formula  space group  case  method  result
Li₂MgPb  Fm3̄m  valence-band holes  HSE06 + spin-orbit coupling  maximum power factor per unit relaxation time (PF/τ) at 300 K 0.21 ×10¹⁰ W/(m K² s); maximum power factor per unit relaxation time (PF/τ) at 600 K 0.47 ×10¹⁰ W/(m K² s); maximum power factor per unit relaxation time (PF/τ) at 900 K 0.73 ×10¹⁰ W/(m K² s)
K₂LiVO₄  C2/m  -  r²SCAN  RMS atomic displacement (K, a axis, 298 K) 0.138 Å; rms displacement u_rms of K along [010] at T = 298 K 0.146 Å; rms thermal displacement of K atoms parallel to c at 298 K 0.121 Å; RMS atomic displacement (Li, a axis, 298 K) 0.129 Å; rms displacement u_rms of Li along [010] at T = 298 K 0.111 Å; rms thermal displacement of Li atoms parallel to c at 298 K 0.122 Å
KCuZrS3  Cmcm  at 300 K  r²SCAN  phonon thermal conductivity along the a axis 4.1 W m⁻¹ K⁻¹; b-direction phonon thermal conductivity kph 0.83 W m⁻¹ K⁻¹; c-axis lattice thermal conductivity 2.9 W m⁻¹ K⁻¹
BaIn₂Se₄  I422  absolute temperature 300 K  r²SCAN+rVV10  force from third-order IFCs as % of that from second-order IFCs at classical thermal displacements 20; percent of heat-carrying phonon scattering due to four-phonon processes 10; tunnelling contribution as a percentage of thermal conductivity 5
chalcopyrite CdSnP2  I-42d  -  r²SCAN+rVV10  constant-volume specific heat capacity at 298 K 0.308 J/g·K
Tl₂BeF₄  Pnma  negative charge carriers (e⁻)  r²SCAN + spin-orbit coupling  S (600 K, doping 1e+18 cm⁻³) -634 uV/K; S (600 K, doping 1e+19 cm⁻³) -436 uV/K; S (600 K, doping 1e+20 cm⁻³) -247 uV/K; S (600 K, doping 1e+21 cm⁻³) -100 uV/K
Rb₂HgSnTe₄  I4̄2m  absolute temperature 300 K  r²SCAN+rVV10  phonon frequency below which 50% of the heat is carried 21 cm⁻¹; phonon frequency below which 90% of the heat is carried 63 cm⁻¹
Ca₂Sn₃O₈  C2/m  absolute temperature 300 K  r²SCAN  50% quantile of the κL-weighted phonon frequency distribution for a 100 nm grain size 84 cm⁻¹; 90% quantile of the κL-weighted phonon frequency distribution for a 100 nm grain size 211 cm⁻¹
NbCl₄  C2/m  absolute temperature 300 K  r²SCAN+rVV10  force from third-order IFCs as % of that from second-order IFCs at classical thermal displacements 17; percent of heat-carrying phonon scattering due to four-phonon processes 20; tunnelling contribution as a percentage of thermal conductivity 6
HfZr₂B₆  P6/mmm  -  r²SCAN  electron-phonon resistivity at 300 K 5.2 μΩ cm
ZrPtGa  P6̄2c  -  r²SCAN  plasma frequency ωp 1.9 eV; r.m.s. band velocity at the Fermi level 0.25 ×10⁶ m/s; total DOS at the Fermi level (both spins) 0.38 per eV per atom; EPC constant λ 0.51; electron–phonon transport coupling constant λtr 0.56; phonon energy at which the cumulative transport electron-phonon coupling reaches half its total 12 meV
delta-ZnAu₂(CN)₄  -  -  r²SCAN  frequency of the most intense IR-active phonon 2230 cm⁻¹; IR intensity of the most intense mode 661 km/mol; infrared intensity sum 2052 km/mol; highest polar longitudinal optical phonon frequency 2254 cm⁻¹